## AlF2GaS2 in Pm
r2SCAN+rVV10 results
alloy formation enthalpy from the P3m1 parent compounds GaSF and AlSF: 0.781 meV per atom